Simulation summary

r²SCAN predicts that RuThSi₃ (#107) has an unscreened plasma frequency ωp from the r²SCAN functional of 3.73 eV, a r2SCAN resistivity of a square wire of width 8 nm at 300 K of 38.3 uOhm cm, a phonon contribution to the resistivity at 77 K (Ziman formula, r2SCAN meta-GGA) of 3.55 uOhm cm, a phonon-limited (1/ρ)(dρ/dT) at T = 300 K from r2SCAN of 0.386 % per K, a τ_Drude (300 K, r2SCAN) of 12.6 fs and a r2SCAN electrical resistivity anisotropy ratio (max/min) of 1.38.
r²SCAN predicts that Zn₂Ni₃Ca (#65) has an unscreened plasma frequency ωp from the r²SCAN functional of 3.96 eV, a r2SCAN resistivity of a square wire of width 8 nm at 300 K of 24.4 uOhm cm, a phonon contribution to the resistivity at 77 K (Ziman formula, r2SCAN meta-GGA) of 1.97 uOhm cm, a phonon-limited (1/ρ)(dρ/dT) at T = 300 K from r2SCAN of 0.364 % per K, a τ_Drude (300 K, r2SCAN) of 24.0 fs and a resistivity anisotropy ρ_max/ρ_min of 1.55.
r²SCAN predicts that CsCl-type ZnSc has an unscreened plasma frequency ωp from the r²SCAN functional of 4.75 eV, a r2SCAN resistivity of a square wire of width 8 nm at 300 K of 30.8 uOhm cm, a phonon contribution to the resistivity at 77 K (Ziman formula, r2SCAN meta-GGA) of 3.23 uOhm cm, a phonon-limited (1/ρ)(dρ/dT) at T = 300 K from r2SCAN of 0.36 % per K, an electron momentum relaxation time at 300 K (Drude model) of 10.6 fs and a r2SCAN electrical resistivity anisotropy ratio (max/min) of 1.
r²SCAN gives ThBi2 (P4/nmm) an unscreened plasma frequency ωp from the r²SCAN functional of 4.57 eV, a r2SCAN resistivity of a square wire of width 8 nm at 300 K of 42.0 uOhm cm, a phonon contribution to the resistivity at 77 K (Ziman formula, r2SCAN meta-GGA) of 4.28 uOhm cm, a phonon-limited (1/ρ)(dρ/dT) at T = 300 K from r2SCAN of 0.34 % per K, an electron momentum relaxation time at 300 K (Drude model) of 11.8 fs and a r2SCAN electrical resistivity anisotropy ratio (max/min) of 2.44.
r²SCAN gives InPtNiSb (#156) an unscreened plasma frequency ωp from the r²SCAN functional of 5.47 eV, a r2SCAN resistivity of a square wire of width 8 nm at 300 K of 15.3 uOhm cm, a phonon contribution to the resistivity at 77 K (Ziman formula, r2SCAN meta-GGA) of 2.17 uOhm cm, a phonon-limited (1/ρ)(dρ/dT) at T = 300 K from r2SCAN of 0.351 % per K, a τ_Drude (300 K, r2SCAN) of 14.1 fs and a resistivity anisotropy ρ_max/ρ_min of 8.16.
r²SCAN gives Ru₂YP₂ (#139) an unscreened plasma frequency ωp from the r²SCAN functional of 4.33 eV, a r2SCAN resistivity of a square wire of width 8 nm at 300 K of 22.5 uOhm cm, a phonon contribution to the resistivity at 77 K (Ziman formula, r2SCAN meta-GGA) of 2.55 uOhm cm, a phonon-limited (1/ρ)(dρ/dT) at T = 300 K from r2SCAN of 0.39 % per K, an electron momentum relaxation time at 300 K (Drude model) of 12.3 fs and a r2SCAN electrical resistivity anisotropy ratio (max/min) of 2.39.
r²SCAN gives CsCo2As2 (I4/mmm) an unscreened plasma frequency ωp from the r²SCAN functional of 3.02 eV, a r2SCAN resistivity of a square wire of width 8 nm at 300 K of 28.8 uOhm cm, a phonon contribution to the resistivity at 77 K (Ziman formula, r2SCAN meta-GGA) of 3.32 uOhm cm, a phonon-limited (1/ρ)(dρ/dT) at T = 300 K from r2SCAN of 0.37 % per K, a τ_Drude (300 K, r2SCAN) of 24.4 fs and a r2SCAN electrical resistivity anisotropy ratio (max/min) of 10.41.
r²SCAN gives Ag₅Sr (#191) an unscreened plasma frequency ωp from the r²SCAN functional of 6.52 eV, a r2SCAN resistivity of a square wire of width 8 nm at 300 K of 12.4 uOhm cm, a phonon contribution to the resistivity at 77 K (Ziman formula, r2SCAN meta-GGA) of 1.71 uOhm cm, a phonon-limited (1/ρ)(dρ/dT) at T = 300 K from r2SCAN of 0.34 % per K, an electron momentum relaxation time at 300 K (Drude model) of 14.8 fs and a r2SCAN electrical resistivity anisotropy ratio (max/min) of 2.32.
r²SCAN predicts that Zr₂CBi (#194) has an unscreened plasma frequency ωp from the r²SCAN functional of 5.47 eV, a r2SCAN resistivity of a square wire of width 8 nm at 300 K of 25.9 uOhm cm, a phonon contribution to the resistivity at 77 K (Ziman formula, r2SCAN meta-GGA) of 3.73 uOhm cm, a phonon-limited (1/ρ)(dρ/dT) at T = 300 K from r2SCAN of 0.37 % per K, a τ_Drude (300 K, r2SCAN) of 7.8 fs and a resistivity anisotropy ρ_max/ρ_min of 2.74.
r²SCAN gives Cu₃SbSe₄ (#121) an unscreened plasma frequency ωp from the r²SCAN functional of 1.79 eV, a r2SCAN resistivity of a square wire of width 8 nm at 300 K of 116.9 uOhm cm, a phonon contribution to the resistivity at 77 K (Ziman formula, r2SCAN meta-GGA) of 14.20 uOhm cm, a phonon-limited (1/ρ)(dρ/dT) at T = 300 K from r2SCAN of 0.35 % per K, a τ_Drude (300 K, r2SCAN) of 20.4 fs and a r2SCAN electrical resistivity anisotropy ratio (max/min) of 1.49.
r²SCAN predicts that SnHgYb (#186) has an unscreened plasma frequency ωp from the r²SCAN functional of 2.21 eV, a r2SCAN resistivity of a square wire of width 8 nm at 300 K of 75.0 uOhm cm, a phonon contribution to the resistivity at 77 K (Ziman formula, r2SCAN meta-GGA) of 9.23 uOhm cm, a phonon-limited (1/ρ)(dρ/dT) at T = 300 K from r2SCAN of 0.341 % per K, a τ_Drude (300 K, r2SCAN) of 24.2 fs and a resistivity anisotropy ρ_max/ρ_min of 2.29.
r²SCAN predicts that PtBa₂H₄ (#139) has an unscreened plasma frequency ωp from the r²SCAN functional of 3.09 eV, a r2SCAN resistivity of a square wire of width 8 nm at 300 K of 52.0 uOhm cm, a phonon contribution to the resistivity at 77 K (Ziman formula, r2SCAN meta-GGA) of 6.14 uOhm cm, a phonon-limited (1/ρ)(dρ/dT) at T = 300 K from r2SCAN of 0.42 % per K, a τ_Drude (300 K, r2SCAN) of 15.3 fs and a r2SCAN electrical resistivity anisotropy ratio (max/min) of 2.53.
r²SCAN gives TiAsTe (#71) an unscreened plasma frequency ωp from the r²SCAN functional of 1.57 eV, a r2SCAN resistivity of a square wire of width 8 nm at 300 K of 87.8 uOhm cm, a phonon contribution to the resistivity at 77 K (Ziman formula, r2SCAN meta-GGA) of 6.59 uOhm cm, a phonon-limited (1/ρ)(dρ/dT) at T = 300 K from r2SCAN of 0.38 % per K, a τ_Drude (300 K, r2SCAN) of 38.7 fs and a r2SCAN electrical resistivity anisotropy ratio (max/min) of 2.37.
r²SCAN gives Al₂IrOs (#225) an unscreened plasma frequency ωp from the r²SCAN functional of 7.12 eV, a r2SCAN resistivity of a square wire of width 8 nm at 300 K of 12.2 uOhm cm, a phonon contribution to the resistivity at 77 K (Ziman formula, r2SCAN meta-GGA) of 0.68 uOhm cm, a phonon-limited (1/ρ)(dρ/dT) at T = 300 K from r2SCAN of 0.38 % per K, a τ_Drude (300 K, r2SCAN) of 19.9 fs and a r2SCAN electrical resistivity anisotropy ratio (max/min) of 1.
r²SCAN gives ThGe (Fm-3m) an unscreened plasma frequency ωp from the r²SCAN functional of 1.54 eV, a phonon contribution to the resistivity at 77 K (Ziman formula, r2SCAN meta-GGA) of 6.05 uOhm cm, a phonon-limited (1/ρ)(dρ/dT) at T = 300 K from r2SCAN of 0.36 % per K, a τ_Drude (300 K, r2SCAN) of 55.7 fs, a r2SCAN electrical resistivity anisotropy ratio (max/min) of 1 and a phonon-limited resistivity at 300 K along the most conductive direction (r2SCAN) of 37.26 uOhm cm.
r²SCAN gives Bi₂ZnZr₆ (#189) an unscreened plasma frequency ωp from the r²SCAN functional of 2.56 eV, a r2SCAN resistivity of a square wire of width 8 nm at 300 K of 29.2 uOhm cm, a phonon contribution to the resistivity at 77 K (Ziman formula, r2SCAN meta-GGA) of 7.33 uOhm cm, a phonon-limited (1/ρ)(dρ/dT) at T = 300 K from r2SCAN of 0.36 % per K, a τ_Drude (300 K, r2SCAN) of 17.0 fs and a r2SCAN electrical resistivity anisotropy ratio (max/min) of 4.29.
r²SCAN predicts that 1H-AlCaSi (#187) has an unscreened plasma frequency ωp from the r²SCAN functional of 4.34 eV, a r2SCAN resistivity of a square wire of width 8 nm at 300 K of 51.5 uOhm cm, a phonon contribution to the resistivity at 77 K (Ziman formula, r2SCAN meta-GGA) of 9.40 uOhm cm, a phonon-limited (1/ρ)(dρ/dT) at T = 300 K from r2SCAN of 0.352 % per K, an electron momentum relaxation time at 300 K (Drude model) of 5.5 fs and a r2SCAN electrical resistivity anisotropy ratio (max/min) of 3.18.
r²SCAN predicts that HgPt₂Ca₂ (#71) has an unscreened plasma frequency ωp from the r²SCAN functional of 5.09 eV, a r2SCAN resistivity of a square wire of width 8 nm at 300 K of 19.9 uOhm cm, a phonon contribution to the resistivity at 77 K (Ziman formula, r2SCAN meta-GGA) of 2.77 uOhm cm, a phonon-limited (1/ρ)(dρ/dT) at T = 300 K from r2SCAN of 0.345 % per K, a τ_Drude (300 K, r2SCAN) of 14.3 fs and a r2SCAN electrical resistivity anisotropy ratio (max/min) of 1.76.
r²SCAN predicts that Y₄CS₃ (#139) has an unscreened plasma frequency ωp from the r²SCAN functional of 4.80 eV, a r2SCAN resistivity of a square wire of width 8 nm at 300 K of 36.9 uOhm cm, a phonon contribution to the resistivity at 77 K (Ziman formula, r2SCAN meta-GGA) of 3.72 uOhm cm, a phonon-limited (1/ρ)(dρ/dT) at T = 300 K from r2SCAN of 0.38 % per K, a τ_Drude (300 K, r2SCAN) of 8.1 fs and a r2SCAN electrical resistivity anisotropy ratio (max/min) of 1.37.
r²SCAN predicts that BiLi (#123) has an unscreened plasma frequency ωp from the r²SCAN functional of 8.69 eV, a r2SCAN resistivity of a square wire of width 8 nm at 300 K of 14.3 uOhm cm, a Ziman resistivity ρe-ph at T = 77 K of 2.76 uOhm cm, a phonon-limited (1/ρ)(dρ/dT) at T = 300 K from r2SCAN of 0.34 % per K, a τ_Drude (300 K, r2SCAN) of 5.2 fs and a r2SCAN electrical resistivity anisotropy ratio (max/min) of 2.64.
r²SCAN predicts that RhMgH₂ (#123) has an unscreened plasma frequency ωp from the r²SCAN functional of 6.09 eV, a r2SCAN resistivity of a square wire of width 8 nm at 300 K of 9.9 uOhm cm, a Ziman resistivity ρe-ph at T = 77 K of 0.45 uOhm cm, a phonon-limited (1/ρ)(dρ/dT) at T = 300 K from r2SCAN of 0.48 % per K, a τ_Drude (300 K, r2SCAN) of 20.9 fs and a r2SCAN electrical resistivity anisotropy ratio (max/min) of 4.64.
r²SCAN predicts that AuTa₂C (#194) has an unscreened plasma frequency ωp from the r²SCAN functional of 5.49 eV, a r2SCAN resistivity of a square wire of width 8 nm at 300 K of 28.8 uOhm cm, a phonon contribution to the resistivity at 77 K (Ziman formula, r2SCAN meta-GGA) of 3.39 uOhm cm, a phonon-limited temperature coefficient of resistivity α (300 K) of 0.38 % per K, a τ_Drude (300 K, r2SCAN) of 8.2 fs and a r2SCAN electrical resistivity anisotropy ratio (max/min) of 1.2.
r²SCAN predicts that CdPt₅P (#123) has an unscreened plasma frequency ωp from the r²SCAN functional of 4.39 eV, a r2SCAN resistivity of a square wire of width 8 nm at 300 K of 33.0 uOhm cm, a phonon contribution to the resistivity at 77 K (Ziman formula, r2SCAN meta-GGA) of 2.97 uOhm cm, a phonon-limited (1/ρ)(dρ/dT) at T = 300 K from r2SCAN of 0.35 % per K, a τ_Drude (300 K, r2SCAN) of 16.5 fs and a resistivity anisotropy ρ_max/ρ_min of 1.19.
r²SCAN gives AuYbSi (#44) an unscreened plasma frequency ωp from the r²SCAN functional of 3.18 eV, a r2SCAN resistivity of a square wire of width 8 nm at 300 K of 36.1 uOhm cm, a Ziman resistivity ρe-ph at T = 77 K of 3.65 uOhm cm, a phonon-limited (1/ρ)(dρ/dT) at T = 300 K from r2SCAN of 0.365 % per K, a τ_Drude (300 K, r2SCAN) of 21.8 fs and a r2SCAN electrical resistivity anisotropy ratio (max/min) of 1.38.
r²SCAN gives Au₂Nb₃ (#139) an unscreened plasma frequency ωp from the r²SCAN functional of 4.29 eV, a r2SCAN resistivity of a square wire of width 8 nm at 300 K of 38.0 uOhm cm, a phonon contribution to the resistivity at 77 K (Ziman formula, r2SCAN meta-GGA) of 4.44 uOhm cm, a phonon-limited (1/ρ)(dρ/dT) at T = 300 K from r2SCAN of 0.36 % per K, a τ_Drude (300 K, r2SCAN) of 9.3 fs and a resistivity anisotropy ρ_max/ρ_min of 1.47.
r²SCAN gives NaPd3Sn2 (P6mm) an unscreened plasma frequency ωp from the r²SCAN functional of 4.54 eV, a r2SCAN resistivity of a square wire of width 8 nm at 300 K of 25.5 uOhm cm, a phonon contribution to the resistivity at 77 K (Ziman formula, r2SCAN meta-GGA) of 6.86 uOhm cm, a phonon-limited (1/ρ)(dρ/dT) at T = 300 K from r2SCAN of 0.35 % per K, a τ_Drude (300 K, r2SCAN) of 7.1 fs and a resistivity anisotropy ρ_max/ρ_min of 4.23.
r²SCAN predicts that PdLi₂H₂ (#139) has an unscreened plasma frequency ωp from the r²SCAN functional of 3.25 eV, a r2SCAN resistivity of a square wire of width 8 nm at 300 K of 26.5 uOhm cm, a phonon contribution to the resistivity at 77 K (Ziman formula, r2SCAN meta-GGA) of 0.79 uOhm cm, a phonon-limited (1/ρ)(dρ/dT) at T = 300 K from r2SCAN of 0.56 % per K, a τ_Drude (300 K, r2SCAN) of 42.7 fs and a resistivity anisotropy ρ_max/ρ_min of 18.30.
r²SCAN gives perovskite NiCaH₃ an unscreened plasma frequency ωp from the r²SCAN functional of 5.23 eV, a r2SCAN resistivity of a square wire of width 8 nm at 300 K of 5.9 uOhm cm, a phonon contribution to the resistivity at 77 K (Ziman formula, r2SCAN meta-GGA) of 0.13 uOhm cm, a phonon-limited temperature coefficient of resistivity α (300 K) of 0.80 % per K, a τ_Drude (300 K, r2SCAN) of 67.9 fs and a r2SCAN electrical resistivity anisotropy ratio (max/min) of 1.
r²SCAN predicts that breithauptite (nickel monoantimonide) has an unscreened plasma frequency ωp from the r²SCAN functional of 6.44 eV, a r2SCAN resistivity of a square wire of width 8 nm at 300 K of 21.8 uOhm cm, a phonon contribution to the resistivity at 77 K (Ziman formula, r2SCAN meta-GGA) of 1.41 uOhm cm, a phonon-limited (1/ρ)(dρ/dT) at T = 300 K from r2SCAN of 0.36 % per K, a τ_Drude (300 K, r2SCAN) of 14.2 fs and a resistivity anisotropy ρ_max/ρ_min of 1.30.
r²SCAN gives NaCl-type thorium monoarsenide an unscreened plasma frequency ωp from the r²SCAN functional of 5.37 eV, a r2SCAN resistivity of a square wire of width 8 nm at 300 K of 27.2 uOhm cm, a phonon contribution to the resistivity at 77 K (Ziman formula, r2SCAN meta-GGA) of 3.33 uOhm cm, a phonon-limited (1/ρ)(dρ/dT) at T = 300 K from r2SCAN of 0.35 % per K, an electron momentum relaxation time at 300 K (Drude model) of 9.7 fs and a r2SCAN electrical resistivity anisotropy ratio (max/min) of 1.
r²SCAN gives V2ZnC (P63/mmc) an unscreened plasma frequency ωp from the r²SCAN functional of 2.23 eV, a r2SCAN resistivity of a square wire of width 8 nm at 300 K of 85.5 uOhm cm, a phonon contribution to the resistivity at 77 K (Ziman formula, r2SCAN meta-GGA) of 6.55 uOhm cm, a phonon-limited temperature coefficient of resistivity α (300 K) of 0.41 % per K, a τ_Drude (300 K, r2SCAN) of 17.2 fs and a r2SCAN electrical resistivity anisotropy ratio (max/min) of 1.04.
r²SCAN predicts that PdMgY (#189) has an unscreened plasma frequency ωp from the r²SCAN functional of 3.33 eV, a r2SCAN resistivity of a square wire of width 8 nm at 300 K of 42.9 uOhm cm, a phonon contribution to the resistivity at 77 K (Ziman formula, r2SCAN meta-GGA) of 11.25 uOhm cm, a phonon-limited temperature coefficient of resistivity α (300 K) of 0.35 % per K, a τ_Drude (300 K, r2SCAN) of 7.6 fs and a r2SCAN electrical resistivity anisotropy ratio (max/min) of 2.28.